Computed values

TaSi5C5Sn in P3m1, no. 156 by rSCAN → D(E) averaged from about 0.4 eV below to about 0.4 eV above E_F 0.254 states/eV per atom
ZrNbSiGe in Pmm2, no. 25 by DFT (LDA) → D(E) averaged from about 0.2 eV below to about 0.2 eV above E_F 0.484 states/eV per atom
SnRuAs2 in R3m, no. 160, at 1 GPa by TPSS → volume 24.1 A^3/atom
LaSO in Cmce, no. 64, +1.5% uniaxial strain along [100] by DFT-PBEsol → lowest Γ-point phonon frequency excluding acoustic modes (imaginary reported as negative) 40.93 1/cm
zinc-blende cadmium(II) sulfide in F-43m, no. 216 by DFT-r2SCAN → Poisson's ratio (Voigt–Reuss–Hill average) 0.373, v_L (polycrystal) 4.214 km s⁻¹, polycrystalline transverse sound velocity 1.897 km s⁻¹, Debye temperature Θ_D from the average sound velocity 217.0 K; vs measured: CdS (P63mc): Poisson's ratio 0.38, longitudinal speed of sound 4.5 km/s (300 K), transverse speed of sound 1.8 km/s (300 K), Debye temperature 219 K
ordered CdS0.25Se0.75 in P4/mmm, no. 123 by rev-vdW-DF2 → D(E) averaged from about 0.2 eV below to about 0.2 eV above E_F 0.264 states/eV per atom
LaPtSb in F-43m, no. 216, on the lattice of HoPtSb by PET-OMat-S (machine-learned potential) (remark: without LO-TO splitting) → top zone-centre optical mode 181 1/cm
MnAuNiGe in F-43m by DFT-PBEsol → lowest Γ-point phonon frequency excluding acoustic modes (imaginary reported as negative) 79.02 1/cm
ZrTaAlC in P-6m2, no. 187 by MACE-MPA-0 (machine-learned potential) → volume 15.7 A^3/atom
Fe4Co3Ni in P4/mmm, no. 123, +1% uniaxial strain along [110] by MACE-MPA-0 (machine-learned potential) → energy relative to the unstrained structure 0.429 meV per atom, uniaxial stress σ (positive in tension) 1.161 GPa
hafnium monosilicide in Cmmm, no. 65 by DFT-PBEsol → lowest Γ-point phonon frequency excluding acoustic modes (imaginary reported as negative) 99.26 1/cm
Zr2Ti2CoPt in C2/m, no. 12, +1% biaxial strain in the (100) plane by DFT-PBEsol → maximum distance from Co to its first-shell neighbors 2.663 Å, (100) out-of-plane strain -1.024 %
Ca7Fe4Ge13 in P4/m by DFT-PBE → volume 19.7 A^3/atom
HfZrTiO6 in P3m1 by DFT-PBEsol → hole effective mass (harmonic mean over directions) 0.698 m₀
ordered In0.25Ga0.75Se in P3m1, no. 156 by PBE+D3(BJ) → hole effective mass (harmonic mean over directions) 0.177 m₀, Hill shear modulus 18.34 GPa, modulus of elasticity (Hill average) 45.63 GPa, single-crystal elastic constant C11 83.37 GPa, single-crystal elastic constant C12 23.82 GPa
indium gallium zinc oxide in R3m, no. 160 by CHGNet 0.3.0 (machine-learned potential) → volume 12.2 A^3/atom